Computed values

Crystal & Space group & System & Method & Remark & Surface energy σ [J/m^2] \\
\hline
FePd₆Au & #225 & (111)-oriented surface & r2SCAN & - & 1.43 \\
ScZr2Sb & P42/mmc & (001) surface & r2SCAN & - & 1.34 \\
kermesite (Sb2OS2) & P-1 & (10-1) surface & r2SCAN+D4 & - & 0.18 \\
Zr4Rh2N & Fd-3m & (311) surface & r2SCAN & - & 2.11 \\
Cu₄CdZnSn₂S₈ & #111 & (001)-oriented surface & r2SCAN & - & 0.37 \\
pyrochlore Lu₂Hf₂O₇ & - & (111)-oriented surface & r2SCAN & - & 0.97 \\
AgGaSnSe₄ & #82 & (110)-oriented surface & r2SCAN+rVV10 & - & 0.63 \\
CNSOF₅ & #62 & (201)-oriented surface & r2SCAN+rVV10 & - & 0.15 \\
ZrW₂O₈ & #15 & (20-1)-oriented surface & r2SCAN & perhaps lowered by a distortion & 0.78 \\
Ho₂TeSe₂ & #71 & (010)-oriented surface & r2SCAN+rVV10 & - & 0.53 \\
Mg3HgTe4 & P-43m & (210) surface & r2SCAN+rVV10 & - & 0.45 \\
Sr₃Ga₂O₆ & #148 & (3-1-21)-oriented surface & r2SCAN & may be polar & 1.03 \\
CaLa₂SnN & #123 & (101)-oriented surface & r2SCAN+rVV10 & - & 1.10 \\
Mn3Ni & P63/mmc & (0001) surface & r2SCAN & - & 1.80 \\
CsMoN2 & Pbcm & (110) surface & r2SCAN & - & 0.59 \\
Ni3ZnB2 & C2/m & (11-3) surface, no spin & r2SCAN & - & 1.85 \\
Ba₆Ni₅O₁₅ & #155 & (01-12)-oriented surface & r2SCAN & - & 1.01 \\
La₄PdCu₃ & #6 & (102)-oriented surface & LDA & - & 1.07 \\
Mg₆Al₇ & #166 & (10-11)-oriented surface & r2SCAN & - & 0.83 \\
MnNi₅P & #123 & (112)-oriented surface & r2SCAN & - & 1.94 \\
Ba₁₁Sr₄YO₁₆ & #139 & (001)-oriented surface & r2SCAN & - & 0.39 \\
Y₃Cu₂Ga & #164 & (01-14)-oriented surface & r2SCAN+rVV10 & - & 1.31 \\
TiMn₈Ni₉Al₁₈ & #12 & (11-1)-oriented surface & r2SCAN & - & 1.62 \\
CaIrSi₂ & #63 & (001)-oriented surface & r2SCAN & - & 1.27 \\
Na₂CdSnS₄ & #82 & (100)-oriented surface & r2SCAN & - & 0.43 \\
FeIn₃ & #136 & (001)-oriented surface, nonmagnetic calculation & LDA & may be polar & 1.31 \\
NiIrGe₂ & #11 & (11-1)-oriented surface, nonmagnetic calculation & r2SCAN & - & 1.49 \\
BaLa₂MgO₅ & #71 & (011)-oriented surface & r2SCAN & - & 0.90 \\
BaSi₂ & #141 & (112)-oriented surface & r2SCAN & - & 0.47 \\
CaNbO₃ & #62 & (210)-oriented surface & PBEsol & - & 1.42 \\
LaNi₂In₂ & #12 & (010)-oriented surface, nonmagnetic calculation & r2SCAN+rVV10 & - & 1.39 \\
V32N3 & P2/m & (103) surface & r2SCAN & - & 2.89 \\